Crystal; Symmetry; Case; Theory; Volumetric strain at a shear strain of 21% [%]; Volumetric strain at a shear strain of 24.5% [%]; Volumetric strain at a shear strain of 28% [%]; Volumetric strain at a shear strain of 31.5% [%]; Volumetric strain at a shear strain of 35% [%]
cubic GaSb; #216; (001)[110] shear loading, all other σij = 0; DFT (r2SCAN); 0.7; 0.8; 0.9; 0.6; -1.1